Simulation summary

kusachiite (Bi2CuO4); r2SCAN+U; largest atomic moment: 0.65 μB; magnetisation: 0.00 T; lead of parallel spins over the best other order: -8 meV per magnetic atom [experiment: ordered moment 0.63 μB (for Cu, very low temperature)]
Cs2YbCdF6 (Fm-3m); r2SCAN meta-GGA; shear modulus: 26 GPa; Young's modulus: 68 GPa